Computed values

compound, space group, system, observed, method, remark, result
CaZn2As2, P-3m1, -, -, HSE06@PBE, -, calculated min. direct gap 1.070 eV
NaO3Br(001) slab, P213, 10.0 Å film, -, r2SCAN meta-GGA, -, average nearest-neighbor distance 1.801 Å; separation of the film's two opposite outermost atomic planes 9.371 Å; min. internuclear distance 1.646 Å
ordered Ge0.4Si0.6(001) slab, C2/m, "5.3 Å film, hydrogen-capped", -, r2SCAN meta-GGA, -, electron affinity χ 2.96 eV
In4As3P, P-43m, -, -, WC, doubtful: it includes the strain energy of another functional's geometry, enthalpy of mixing ΔH_mix from the F-43m end members InP and InAs 4.541 meV/atom
zinc-blende GaP, F-43m, -, "band gap 2.25 eV (zincblende, indirect)", WC, -, calculated bandgap 1.51 eV
WSSe, P-3m1, "sheet, 4 layers", -, DFT-LDA, -, electron affinity χ 4.65 eV
L11 NiCu, -, -, -, MACE-MPA-0 (machine-learned potential), -, E_form 0.02 eV atom⁻¹
Y3Sc2InN6, Cm, -, -, DFT (PBEsol), -, mean bond length at the Sc site for 6-fold coordination 2.303 Å
RuGe, Pm-3m, "neutral O interstitial, 32-atom cell, Ru-rich", -, DFT (PBEsol), -, E_f 1.70 eV
CoFe, -, "(001)-oriented slab, about 8 Å thick ({110} on the underlying cubic axes), with Mn for the outermost Fe", -, r2SCAN meta-GGA, -, magnetic moment per atom 2.73 μ_B/atom
β-CsCl(001) slab, -, 10.4 Å film, CsCl (Pm-3m): ionisation energy 7.71 eV (photoelectric threshold), DFT (PBE), -, ionisation energy 5.81 eV
RuIr5(010) slab, C2/m, 12.1 Å film, -, DFT-LDA, -, work function φ 5.29 eV
Bi3SbSe2Te4, Cm, "neutral V_Se center (site 1 of 2), 30-atom cell", -, HSE06@PBE, -, calculated largest energy gap near the Fermi level 0.437 eV; calculated gap between the highest occupied and lowest unoccupied levels 0.437 eV
Fe2PBr, P4mm, "2D sheet, 3 layers", -, DFT-LDA, -, magnetic moment per atom 1.12 μ_B/atom
RbBSe3, P21/c, -, -, HSE06@PBE, -, calculated min. direct gap 2.550 eV
NbIr3(111) slab, Pm-3m, 9.1 Å film, -, PET-OMAD-S (machine-learned potential), -, surface energy per unit area 2.57 J/m²
ordered Mg0.5Zn0.5S0.75Te0.25, Amm2, -, -, MACE-MPA-0 (machine-learned potential), -, E_form -0.94 eV atom⁻¹
Ti2O, -, "(10-11)-oriented slab, about 11 Å thick, with Ni for the outermost Ti", -, DFT (PBE), -, average nearest-neighbor distance 2.061 Å; thickness between the outermost atoms 9.607 Å; nearest-neighbor distance between a substituted site and the rest of the film 2.376 Å
Ca2In2O5, Ima2, "Hg substituting for In (4-fold site), 1 in 8", -, DFT (PBE), "doubtful: the moment doesn't fit the electron count, so bands are partly filled on this k-mesh", total spin moment m_s of the cell 0.576 μ_B; maximum local spin moment 0.069 μ_B
PbSnSTe, Pmmn, "(100) surface, 8.7 Å film", -, DFT (PBEsol), -, electron affinity χ 3.85 eV
In2SbBi, R3m, "(11-20) surface, 7.2 Å film", -, HSE06 hybrid DFT, -, ionisation energy 4.67 eV
B2 NiAl(110) slab, -, 14.2 Å film, -, DFT (PBEsol), -, surface energy per unit area 1.84 J/m²
CoNi2Si6, I4/mmm, "(100) surface, 3.8 Å film", -, PET-OMat-S (machine-learned potential), -, surface energy per unit area 1.35 J/m²
Ge4Se3S, -, sheet, -, optB86b-vdW, -, ionisation energy 4.43 eV